At the GFN1-xTB (tight binding) level, GaAl5As6 in Pmm2 (+1.5% (001) biaxial strain) shows a volume per atom of 22.3 Å^3/atom.

According to PET-OMat-S (machine-learned potential), FeAgSi2 in Pmn2_1 (under an applied pressure of 6 GPa) has a volume per atom of 13.6 Å^3/atom.

At the GFN1-xTB (tight binding) level, ordered W0.5Mo0.5S0.25Se1.75 in Cm (+1.5% (100) biaxial strain) shows a volume per atom of 19.5 Å^3/atom.

According to PBE, C15 CaNi2 has a volume per atom of 15.6 Å^3/atom.

According to PBE, ordered Ga0.75Al0.25P0.75As0.25 in Cm has a volume per atom of 21.5 Å^3/atom.

According to LDA, GeZnO2 in P4mm has a volume per atom of 13.9 Å^3/atom.

At the MACE-MPA-0 (machine-learned potential) level, Y2CrMnO6 in P-6m2 (+1.2% (10-10) biaxial strain) shows a volume per atom of 13.1 Å^3/atom.

According to PET-OMat-S (machine-learned potential), HfZrZn6 in I4mm has a volume per atom of 16.6 Å^3/atom.